According to r2SCAN, Hg2PaF6 [P-31m] has a D(E$_F$) of 0.071 per eV per atom.
At the r²SCAN+rVV10 level, HfBaSe$_3$ [P6$_3$/mmc] shows a D(E$_F$) of 0.016 per eV per atom.
At the r2SCAN level, CuPdFe [C2/m] shows a D(E$_F$) of 0.47 per eV per atom.
According to r2SCAN, B19 PdTi has a D(E$_F$) of 0.92 per eV per atom.
According to r2SCAN, Y4AgAl3 [P4/mmm] has a D(E$_F$) of 0.56 per eV per atom.
At the r2SCAN level, Au$_{11}$PtLa [C2/m] shows a D(E$_F$) of 0.28 per eV per atom.
At the r2SCAN level, Zn$_3$AuSc$_6$ [P2$_1$/m] shows a D(E$_F$) of 0.62 per eV per atom.
According to r2SCAN, Mn$_4$As$_3$ [C2/m] has a D(E$_F$) of 0.28 per eV per atom.
At the r2SCAN level, AgCo$_6$P$_4$ [P$\bar{6}$m2] shows a D(E$_F$) of 0.21 per eV per atom.
According to r2SCAN, YbNa$_3$F$_7$ [Cm] has a D(E$_F$) of 0.19 per eV per atom.
At the r2SCAN level, perovskite RuPbO$_3$ [Pnma] shows a D(E$_F$) of 0.27 per eV per atom.
According to r2SCAN, Ir$_3$RuNb$_4$ [Pmmm] has a D(E$_F$) of 0.83 per eV per atom.
According to r2SCAN, Pt$_{13}$Ni$_2$La$_3$ [P6/mmm] has a D(E$_F$) of 0.68 per eV per atom.
According to r2SCAN, Al$_2$LaBaGe [Cmcm] has a D(E$_F$) of 0.38 per eV per atom.
According to r2SCAN, AgFe$_4$Zr$_5$ [P4/mmm] has a D(E$_F$) of 0.54 per eV per atom.
At the r2SCAN level, AuCu$_6$Ni [P4/mmm] shows a D(E$_F$) of 0.27 per eV per atom.
At the r2SCAN level, AlWVTi [F$\bar{4}$3m] shows a D(E$_F$) of 0.29 per eV per atom.
According to r2SCAN, AlPt$_2$ScLa [I$\bar{4}$m2] has a D(E$_F$) of 0.83 per eV per atom.
At the r2SCAN level, Sn$_4$PtIrBa$_2$ [Amm2] shows a D(E$_F$) of 0.41 per eV per atom.
According to r2SCAN, Co$_5$B$_{16}$ [Pmma] has a D(E$_F$) of 0.20 per eV per atom.
According to r2SCAN, Al$_9$Fe$_3$Y$_2$ [Cmcm] has a D(E$_F$) of 0.48 per eV per atom.
According to r2SCAN, SrGe$_5$ [Imma] has a D(E$_F$) of 0.24 per eV per atom.
According to r2SCAN, ZnCu$_2$Y [Pnma] has a D(E$_F$) of 0.47 per eV per atom.
According to r²SCAN+rVV10, Bi$_4$NiPa$_2$ [P$\bar{4}$m2] has a D(E$_F$) of 0.95 per eV per atom.
At the r2SCAN level, Ca2MgNi4Sb3 [P-4m2] shows a D(E$_F$) of 0.51 per eV per atom.
At the r2SCAN level, Zn$_4$LaSr [P6/mmm] shows a D(E$_F$) of 0.96 per eV per atom.
At the r2SCAN level, Mg$_3$Si$_2$ [C2/c] shows a D(E$_F$) of 0.22 per eV per atom.
At the r2SCAN level, BiSc$_3$PO [P2$_1$/m] shows a D(E$_F$) of 0.47 per eV per atom.
At the r2SCAN level, MoCo10B3 [Fm-3m] shows a D(E$_F$) of 0.53 per eV per atom.
According to r2SCAN, Ag5Al [Cm] has a D(E$_F$) of 0.26 per eV per atom.
At the r2SCAN level, SnIn$_2$Mg [P4mm] shows a D(E$_F$) of 0.42 per eV per atom.
At the r2SCAN level, Al$_4$GaPt$_3$Ca$_2$ [P$\bar{4}$m2] shows a D(E$_F$) of 0.45 per eV per atom.